Computed values

Within Boltzmann equation in PET-MAD, on a structure that the potential relaxed and DFT didn't, Sc3GaO6 (space group Ia-3) (temperature: 300) is found to have a mean lattice thermal conductivity κ_L at 300 K (BTE, machine learning potential) of 5.98 W/(m K), a κ_ph at 300 K along the most thermally conductive direction, from the BTE using a machine learning potential (MLP) of 5.98 W/(m K), a LTC in the most thermally resistive direction at 300 K from the phonon Boltzmann equation with MLIP force constants of 5.98 W/(m K), a κ_L anisotropy (max/min) at 300 K from the phonon BTE with an ML potential of 1.00, an isotopically pure mean κ_L at 300 K (MLIP, BTE) of 5.99 W/(m K) and a mode-averaged relative phonon linewidth ⟨Γ/ω⟩ (MLFF + BTE, 300 K) of 2.23 %. YPd5Al2(100) (space group I4/mmm) was studied in DFT-r2SCAN, where its specific surface energy equals 1.64 J/m^2. GdTa7O19(10-11) (space group P-6c2) was studied in DFT-r2SCAN, where its specific surface energy equals 1.30 J/m^2. Within AMSET without the carriers' screening of phonons (r2SCAN's bands fitted to HSE06's, with spin-orbit coupling), Cd2ZnSe3 (space group Imm2) is found to have a fraction of electron scattering due to polar phonons in the pure crystal at 600 K of 97 %, a thermoelectric power factor (PF) anisotropy ratio, best/worst axis, with electron doping optimised for the best axis (AMSET, T = 600 K) of 1.0, a peak n-type thermoelectric power factor S²σ at 600 K along the most favorable axis, from AMSET of 4.1 μW/(cm K²), an electrical conductivity at an electron concentration of 10¹⁹ cm⁻³ and 600 K (AMSET) of 192 S/cm and a μ_e (n = 10¹⁹ cm⁻³, 600 K, AMSET) of 120 cm² V⁻¹ s⁻¹. Within DFT-r2SCAN, Ba3Hg4Pb7 (space group C2/m) is found to have a r2SCAN electron-phonon resistivity at 300 K in the lowest-resistivity direction of 132.16 μΩ-cm. Within r2SCAN+rVV10, Ag2Ga2SeS3(001) (space group C2) is found to have a specific surface energy of 0.56 J/m^2. Within HSE06+D3, gamma′-GaSe is found to have a net magnetic moment μ of 0.00 μ_B/atom. AuGaO2(10-11) (space group P63/mmc) was studied in DFT-r2SCAN (remark: may be polar), where its specific surface energy equals 1.16 J/m^2. NiTiF6 (space group R-3) was studied in DFT-r2SCAN, where its ΔH_f equals -3.15 eV atom⁻¹. Within DFT-r2SCAN, CoPd2 (space group I41/amd) is found to have a crystallographic density D_x of 10.80 g/cc, an energy above the convex hull of competing phases of 42 meV/atom, a crystal binding energy relative to isolated atoms of 4.29 eV atom⁻¹ and a total DOS at the Fermi energy of 0.71 per eV per atom. Within DFT-HSE06, LiMgAlMo3O12 (space group P-1) is found to have a theoretical lowest direct bandgap of 5.27 eV, a theoretical E_g^SOC of 5.27 eV, a crystallographic density D_x of 3.61 g/cc and an energy above the convex hull of competing phases of 0 meV/atom. Within DFT-r2SCAN, FeZrSbO6 (space group P312) (remark: without scattering by spins) is found to have an aa component of the lattice thermal conductivity tensor at 300 K (BTE with r2SCAN force constants) of 11.29 W/(m K), a BTE-calculated b-direction phonon thermal conductivity κ_ph at 300 K in r2SCAN of 11.29 W/(m K), a lattice thermal conductivity along [001] at 300 K obtained by solving the BTE with r2SCAN force constants of 11.51 W/(m K), an isotropic average of the lattice thermal conductivity tensor at 300 K without isotopic disorder (phonon Boltzmann equation, r2SCAN meta-GGA) of 11.44 W/(m K) and a largest principal value of the r2SCAN BTE lattice thermal conductivity tensor at 300 K of 11.51 W/(m K). Within DFT-r2SCAN, Sm3Cu4Ge4 (space group Immm) is found to have a crystallographic density D_x of 8.26 g/cc, an energy above the convex hull of competing phases of -1 meV/atom and a total DOS at the Fermi energy of 0.20 per eV per atom. Within r2SCAN+rVV10, KBaAg2Te4(116) (space group I4mm) is found to have a specific surface energy of 0.49 J/m^2. Within r2SCAN+rVV10 with the gap of HSE06, with independent particles, RhSnTe (space group P21/c) is found to have a film extinction coefficient at 248 nm of 2.76 and a film refractive index at 248 nm of 2.17. Within r2SCAN, intrinsic part, bands filled at 300 K, BaSn3 (space group P63/mmc) is found to have a r2SCAN spin Hall conductivity with spin polarization parallel to the spin current of 195 ħ/e S/cm and a spin-Hall conductivity (SHC) at the r²SCAN level of 13 ħ/e S/cm. Within anisotropic Eliashberg theory in r2SCAN, Sc2MgO (space group P63/mmc) is found to have a superconducting transition temperature from anisotropic Eliashberg theory with the r2SCAN functional of 0.2 K. Within DFT-HSE06, BaCdAsF (space group P4/nmm) is found to have a theoretical lowest direct bandgap of 1.66 eV, a crystallographic density D_x of 6.05 g/cc and an energy above the convex hull of competing phases of -5 meV/atom. Ac5Pd2O12 (space group C2/m) was studied in DFT-r2SCAN, where its G-modulus equals 48 GPa and its E equals 128 GPa. Within r2SCAN with independent particles and HSE06's gap, where absorption reaches 1 per μm, Ba3In2O6 (space group I4/mmm) (gap: HSE06, wavelength: 532, thickness: 500) (remark: by direct transitions alone, 0.75 eV above the indirect gap) is found to have a threshold energy hν for an absorption coefficient of 1 per micron of 2.84 eV. Within r2SCAN, at 300 K with vibrations, Ca3In2O6 (space group Pmc21) is found to have an equilibrium volume at 300 K (r2SCAN + phonons) of 13.43 A^3/atom. Within DFT-r2SCAN, SrSn3S4 (space group Pm) is found to have a theoretical E_gap of 0.98 eV. ZnO (space group F-43m) was studied in DFT-r2SCAN, where its G-modulus equals 41 GPa and its E equals 113 GPa. Experiment gives ZnO (P63mc) a shear modulus of 45.5 GPa (298 K, isotropic average from single-crystal elastic constants) and a Young's modulus of 123 GPa (298 K, isotropic average from single-crystal elastic constants). CuInAl4S8 (space group F-43m) was studied in r2SCAN with the gap of HSE06, with independent particles, where its film extinction coefficient at 193 nm equals 1.24 and its film refractive index at 193 nm equals 3.16.